Computed values

Task: estimate the PET-OMAD-S (machine-learned potential) result for zinc-blende niobium nitride (space group F-43m, No. 216).
Answer: E − E$_{rocksalt}$ 319.7 meV atom⁻¹

Task: estimate the optB86b-vdW result for B3 lithium chloride.
Answer: E − E$_{rocksalt}$ 19.58 meV atom⁻¹

Task: estimate the rigid-ion Morse (force field) result for h-magnesium oxide.
Answer: E − E$_{rocksalt}$ 94.59 meV atom⁻¹

Q: What does rev-vdW-DF2 give for orthorhombic lead selenide (PbSe) (space group Cmcm, No. 63)?
A: The E − E$_{rocksalt}$ is 44.65 meV atom⁻¹.

Task: estimate the HSE06 result for cubic germanium telluride (GeTe) (space group F-43m, No. 216) (remark: doubtful: it includes the strain energy of another functional's geometry).
Answer: E − E$_{rocksalt}$ 250.3 meV atom⁻¹

Task: estimate the SCAN result for alpha-GeSe (space group Pnma) (remark: doubtful: it includes the strain energy of another functional's geometry).
Answer: E − E$_{rocksalt}$ -1.04 meV atom⁻¹

Q: What does PET-MAD-S 1.6+D3(BJ) (machine-learned potential) give for BaS (space group P63/mmc) (started as NiAs type)?
A: The E − E$_{rocksalt}$ is 108.3 meV atom⁻¹.

Task: estimate the PET-MAD-S 1.6 (machine-learned potential) result for GeS (space group R3m) (remark: doubtful: it includes the strain energy of another functional's geometry).
Answer: E − E$_{rocksalt}$ -22.30 meV atom⁻¹

Task: estimate the PBEsol result for AgCl (space group P63mc).
Answer: E − E$_{rocksalt}$ 14.71 meV atom⁻¹